[vdW-DF] trigonal ZrV₂S₃Se₃ (space group P3m1): density of states within about 0.2 eV of the Fermi level = 0.503 states/eV per atom, spin polarisation near the Fermi level = 75.79 %, largest spin moment on one atom = 1.301 μB
[HISS] orthorhombic Au₂Zn (space group Cmc2₁): density of states within about 0.2 eV of the Fermi level = 0.220 states/eV per atom
[optPBE-vdW] cubic CrMn₂Ni (space group Fm-3m), biaxially strained by +1.2% in the (001) plane (remark: doubtful): density of states within about 0.2 eV of the Fermi level = 1.176 states/eV per atom, mean Fermi velocity = 2.068 10⁵ m/s, spin polarisation near the Fermi level = -44.46 %, largest spin moment on one atom = 2.660 μB, energy relative to the unstrained cell = 0.451 meV/atom, mean in-plane stress, positive in tension = 0.868 GPa
[rev-vdW-DF2] ZrZn2Ga (space group Fm-3m): density of states within about 0.2 eV of the Fermi level = 0.597 states/eV per atom, mean Fermi velocity = 6.136 10⁵ m/s
[BLYP] orthorhombic ordered Sn₀.₅Ge₀.₅ (space group Pmna), uniaxially strained by +1% along [010]: density of states within about 0.2 eV of the Fermi level = 0.099 states/eV per atom
[HSE06 hybrid DFT] tetragonal Zn₃AlO₄ (space group I-42m): density of states within about 0.2 eV of the Fermi level = 0.090 states/eV per atom
[r2SCAN meta-GGA] trigonal V₆N (space group P-31m): density of states within about 0.2 eV of the Fermi level = 1.277 states/eV per atom
[r2SCAN meta-GGA] Sr4AuGa (space group P4/mmm): density of states within about 0.2 eV of the Fermi level = 0.873 states/eV per atom, Drude plasma energy (mean over directions) = 3.448 eV, Drude plasma energy (in the basal plane) = 3.568 eV, Drude plasma energy (along c) = 3.194 eV, resistivity times mean free path, ρλ (mean over directions) = 21.68 10⁻¹⁶ Ω m², resistivity times mean free path, ρλ (in the basal plane) = 19.74 10⁻¹⁶ Ω m²
[HSE06 hybrid DFT] Mo2W7 (space group P-3m1), on the lattice of Ti2W7: density of states within about 0.2 eV of the Fermi level = 0.300 states/eV per atom
[LAK] WMoRu4Rh2 (space group Amm2): density of states within about 0.2 eV of the Fermi level = 0.591 states/eV per atom
[HSE06 hybrid DFT] infinite-layer SrCuO₂, uniaxially strained by +0.75% along [100]: density of states within about 0.2 eV of the Fermi level = 0.141 states/eV per atom, energy relative to the unstrained cell = 0.398 meV/atom, uniaxial stress, positive in tension = 1.277 GPa
[r2SCAN+SOC] RuAl7 (space group P4/mmm): density of states within about 0.2 eV of the Fermi level = 0.380 states/eV per atom
[r2SCAN+rVV10] MgZrCu4 (space group F-43m): density of states within about 0.2 eV of the Fermi level = 0.400 states/eV per atom
[r2SCAN meta-GGA] rhombohedral Ir₄NiSi₂ (space group R-3m), under biaxial strain of +4.5% in the (0001) plane, other dimensions fixed: density of states within about 0.2 eV of the Fermi level = 0.632 states/eV per atom, energy relative to the unstrained cell = 97.59 meV/atom, mean in-plane stress, positive in tension = 22.65 GPa
[r2SCAN meta-GGA] orthorhombic ruthenium monosilicide (RuSi) (space group Pnma): density of states within about 0.2 eV of the Fermi level = 0.645 states/eV per atom
[vdW-DF-C09] TiIrRhCu (space group Pmmm): density of states within about 0.2 eV of the Fermi level = 0.866 states/eV per atom, mean Fermi velocity = 2.878 10⁵ m/s